DFT results

crystal	symmetry	case	method	result
Cu	-	(110) thin film, t ≈ 11 Å, outermost Cu atoms replaced with Sb	DFT (PBEsol)	density of states within about 0.2 eV of the Fermi energy 0.306 states/eV per atom
Pd₂GeSi	Pmn2₁	-	PET-OMAD-S (machine-learned potential)	VRH shear modulus G 53.62 GPa; VRH Young's modulus 143.5 GPa; Poisson's ratio νH in the Hill approximation 0.338; aggregate compressional wave velocity VP 5.048 km/s; speed of sound (shear waves, polycrystal) 2.498 km/s; Debye characteristic temperature from elastic data 337.4 K